{"compound": "amorphous InGaZnO₄ with a low mass density of 4.75 g cm⁻³", "system": "In atom (bonded to 4 O; 2.91 Å from the defect) at interstitial H (charge -1; as a hydroxyl; nearest metals Zn at 2.4 Å, In at 2.6 Å, In at 2.6 Å, In at 2.9 Å and Zn at 3.2 Å)", "method": "HSE06 on r2SCAN geometries", "remark": "such values missed their lab check, which had only other elements; a learned potential made the glass; it may ionize in a larger cell; metals trap two of the electrons, and in HSE06 such forms are almost never as stable as charge +1; the sign means little, as η is near 1", "quadrupole coupling C_Q of ¹¹⁵In [MHz]": 200}